ZnNi₁₄Ta (space group P4/mmm), neutral Zn on the Ni site (site 5 of 5), supercell of 32 atoms by r²SCAN -> density of states within about 0.4 eV of the Fermi level 0.904 states/eV per atom, spin polarisation near the Fermi level -63.21 %, net spin moment of the cell 12.26 μB, largest spin moment on one atom 0.970 μB
Mg3Ir2RhIn3 (space group P-62m), neutral In-on-Ir antisite, 27-atom cell by HSE12 -> density of states within about 0.4 eV of the Fermi level 0.333 states/eV per atom
AuCo₃N (space group Pm3̄m), neutral Au vacancy, supercell of 35 atoms by PBEsol -> density of states within about 0.4 eV of the Fermi level 1.089 states/eV per atom, spin polarisation near the Fermi level -63.38 %, net spin moment of the cell 30.22 μB, largest spin moment on one atom 1.406 μB
Ge₂Si₅C₅Sn₂ (space group R3m), neutral Cu interstitial, supercell of 42 atoms by HSE06 -> density of states within about 0.4 eV of the Fermi level 0.079 states/eV per atom
MnCu₃LiSe₄ (space group P4̄3m), neutral Mn vacancy, supercell of 36 atoms by r²SCAN -> density of states within about 0.4 eV of the Fermi level 0.579 states/eV per atom, spin polarisation near the Fermi level 33.24 %, net spin moment of the cell 8.537 μB, largest spin moment on one atom 3.524 μB
Ni₄HfMg (space group F4̄3m), neutral Hf vacancy, supercell of 24 atoms by AM05 -> density of states within about 0.4 eV of the Fermi level 0.901 states/eV per atom
Ca4Al3Si (space group Pmm2) by r2SCAN+D3(BJ) -> density of states within about 0.4 eV of the Fermi level 0.543 states/eV per atom
Al₄Ni₂Ru₃Nb (space group Amm2) by HSEsol -> density of states within about 0.4 eV of the Fermi level 0.341 states/eV per atom